Calculated properties

We ran HSE on CaTe2 (Pa-3, no. 205) and found that its calculated minimum direct band gap is 2.64 eV, its calculated band gap with SOC is 2.47 eV and its calculated Eg^dir (with SOC) is 2.47 eV.